First-principles data

When AgSr (space group Pnma) is calculated with r²SCAN, the shear modulus is 15 GPa and the elastic modulus (E) is 39 GPa.

When Dy2O2S (space group P-3m1) is calculated with r²SCANh (remark: 4f levels left out), the calculated smallest direct gap is 4.33 eV and the calculated band gap with SOC is 3.95 eV.

We ran HSE on Na<sub>2</sub>Cs<sub>2</sub>B<sub>10</sub>O<sub>17</sub> (space group C2/c) and found that its calculated energy band gap is 6.5 eV.

We ran Meep, on r²SCAN with the gap of HSE06 on RhBiSr<sub>2</sub>O<sub>6</sub> (space group C2/m) and found that its wire grid polariser extinction ratio (ER) at 248 nm is 10.5 dB and its transmittance of the wire-grid polarizer at 248 nm is 65 %.

When SnNi<sub>2</sub>Sc<sub>2</sub> (space group P4/mbm) is calculated with r²SCAN, the total magnetic moment per atom is 0.0 μ_B/atom.

When In<sub>2</sub>Cu<sub>3</sub> (space group P-3m1) is calculated with r²SCAN, the spin polarization P of the electric current (P < 0 for minority spin) is 0.00 %, the smallest principal plasma frequency is 6.23 eV, the ω<sub>p</sub> (maximum over directions) is 7.16 eV, the product of bulk resistivity and electron mean free path is 11.9 10⁻¹⁶ Ω m², the ρλ along the best axis is 11.0 10⁻¹⁶ Ω m² and the resistivity × electron MFP, worst axis is 14.2 10⁻¹⁶ Ω m².

We ran r²SCAN on ordered CaSe<sub>0.75</sub>S<sub>0.25</sub> (space group R3m) and found that its ion-clamped dielectric constant (r²SCAN) is 3.61.

When CdCuAgSiTe<sub>4</sub> (space group I-4) (temperature: 300) is calculated with GGA-PBEsol, the largest eigenvalue of the κ<sub>l</sub> tensor at 300 K (Peierls–Boltzmann equation, DFT-PBEsol) is 2.56 W m-1 K-1, the average lattice thermal conductivity of the isotopically pure crystal at 300 K (BTE, PBEsol) is 2.47 W m-1 K-1, the relative contribution of four-phonon processes to the scattering of heat-carrying modes at 300 K, from the Boltzmann transport equation with the PBEsol functional is 21.1 %, the phonon mean free path at 50% cumulative lattice thermal conductivity at 300 K (BTE, PBEsol) is 110.3 nm, the a-axis lattice thermal conductivity at 300 K (BTE, PBEsol) is 2.56 W m-1 K-1 and the PBEsol phonon thermal conductivity in the b direction at 300 K from Boltzmann transport theory is 2.56 W m-1 K-1.

When CoPd2Te2 (space group Ibam) is calculated with GGA-PBEsol, the square-wire resistivity ρ (w = 8 nm, T = 300 K, SOC included) is 29.3 μΩ cm.

We ran Ziman's formula (on r²SCAN's electron-phonon coupling, with PBEsol's spin-orbit correction) on AuWTi (space group P4/nmm) (spin-orbit: if heavy) and found that its phonon-limited (1/ρ)(dρ/dT) at T = 300 K is 0.369 % per K.

We ran HSE on MgBi<sub>4</sub>Te<sub>7</sub> (space group P-3m1) and found that its calculated energy band gap is 1.2 eV.

We ran the Bethe-Salpeter equation for an X-ray absorption spectrum (on r²SCAN's bands) on Ho2O2(SO4) (space group C2/c) (element: O, site: O3) (remark: at one of O's 3 sites) and found that its σ<sub>abs</sub> at the first O K-edge XAS peak (BSE) is 1.87 Mb.